Calculated properties

r2SCAN+rVV10 run on CoAl(110) on Ti-ended Ti2AlN(0001) (211 MAX structure) finished: separation work = 4.84 J/m2, adhesion work (no more than twice the surface energy of the metal) = 4.84 J/m2, Young's contact angle = 36 °, equilibrium interface separation deq = 2.18 Å
r2SCAN+rVV10 with HSE06 band edges run on Ge (110)/GdScO3 (001) heterointerface (remark: 4f levels left out) finished: barrier height for holes going from Ge to GdScO3 = 3.36 eV, barrier height for electrons going from GdScO3 to Ge = -2.26 eV
r2SCAN+rVV10 with HSE06 band edges run on SrTiO3 (100) contacted by CrB (010) (remark: this method failed a lab check: a barrier's change between two metals on one substrate) finished: n-type Schottky barrier height = 0.58 eV, p-type Schottky barrier height = 2.75 eV
r2SCAN+rVV10 run on Pm-3m SrMg(100) on P63/mmc PtSb(10-10) finished: ideal work of separation (W_sep) = 1.94 J/m2, shortest interatomic distance across the interface = 2.60 Å, contact potential difference = -1.24 eV
a dielectric-dependent hybrid with spin–orbit coupling run on K0.5Ag0.5NbO3/LaAlO3 heterojunction on a (001) NdGaO3 substrate finished: barrier height for holes going from K0.5Ag0.5NbO3 to LaAlO3 = 0.613 eV, calculated band gap Eg of K0.5Ag0.5NbO3 = 2.433 eV, calculated band gap Eg of LaAlO3 = 5.436 eV
r2SCAN+rVV10 with HSE06 band edges run on ZrSeS on MoTeS (remark: this method failed a lab check: barrier for holes) finished: barrier height for holes going from MoTeS to ZrSeS = 0.002 eV
dielectric-dependent PBE0 run on amorphous B0.7Sr0.3O1.35 on 4H-SiC (remark: a learned potential made the glass) finished: calculated Eg,ins = 7.928 eV
r2SCAN+rVV10 run on Ta2GaC (0001) on CuInO2 (11-20) finished: shortest interatomic distance across the interface = 2.05 Å, interface dipole barrier = 0.99 eV
r2SCAN meta-GGA run on RuO2 on 4H-SiC(000-1) finished: interfacial energy per unit area (γ_int) = -3.28 J/m2
r2SCAN with hybrid band edges run on interface between a-Ta0.6Hf0.4O2.3 and monolayer WS2 (remark: a learned potential made the glass; this method failed its lab check) finished: electron injection barrier = 1.111 eV, hole injection barrier = 2.431 eV
HSE06 with spin–orbit coupling run on In0.3125Al0.1875Ga0.5Sb/In0.1875Al0.8125As0.125Sb0.875 heterojunction on a (001) GaSb substrate finished: barrier height for electrons going from In0.3125Al0.1875Ga0.5Sb to In0.1875Al0.8125As0.125Sb0.875 = 0.337 eV, barrier height for holes going from In0.3125Al0.1875Ga0.5Sb to In0.1875Al0.8125As0.125Sb0.875 = 0.396 eV, calculated band gap Eg of In0.3125Al0.1875Ga0.5Sb = 0.676 eV, calculated band gap Eg of In0.1875Al0.8125As0.125Sb0.875 = 1.409 eV
r2SCAN+rVV10 with HSE06 band edges run on P-421m BaTe3(101) on F-43m BeSe(110) finished: barrier height for holes going from BaTe3 to BeSe = 0.94 eV, barrier height for electrons going from BeSe to BaTe3 = -1.01 eV